Calculated properties

a-GeSe, reaction Ge-Ge + H2O → Ge-OH + H-Ge of one molecule with one Ge-Ge bond, at one 2.65 Å bond picked for a low transition state, with the attacked Ge bonded to 2 Se and 2 Ge, and the leaving Ge to 2 Se and 2 Ge at angles of 99°, 108° and 140° to the bond, with the molecule beside it, before it reacts
functional: r2SCAN+rVV10
remark: a learned potential made the glass
distance from the attacked Ge to the leaving Ge: 2.72 Å
distance from the attacked Ge to the molecule's O: 3.64 Å
distance from the molecule's O to the transferred H: 0.98 Å
distance from the leaving Ge to the transferred H: 2.35 Å